DFT results

We ran PBEsol+U on CoNi$_2$WO$_6$ [R3] (external pressure of 4 GPa) and found that its net spin moment is 0.30 μB/atom.